- δ-TiN, Pd on the Ti site (Pd_Ti), 6.25% Pd doping: DFT-r2SCAN a-axis lattice constant 4.254 Å, doped-site bond distance d_avg, averaged over the 6 nearest neighbours 2.244 Å, lattice volume change on a per-atom basis 1.541 %
- InSbSnS (R3m), Ga substituting for In, 1 in 8: DFT-r2SCAN a-axis lattice constant 4.781 Å, cell length c 18.46 Å, doped-site bond distance d_avg, averaged over the 4 nearest neighbours 2.656 Å, lattice volume change on a per-atom basis -1.349 %
- Tl3PO4 (P63), Si substituting for P, 1 in 4: DFT-r2SCAN a-axis lattice constant 8.491 Å, cell length c 5.015 Å, doped-site bond distance d_avg, averaged over the 4 nearest neighbours 1.638 Å, lattice volume change on a per-atom basis -2.264 %
- theta-Al2O3 (C2/m), Ni substituting for Al (4-fold site), 1 in 16: DFT-HSE06 a-axis lattice constant 11.83 Å, cell length b 2.910 Å, cell length c 5.628 Å, doped-site bond distance d_avg, averaged over the 4 nearest neighbours 1.828 Å, lattice volume change on a per-atom basis 0.572 %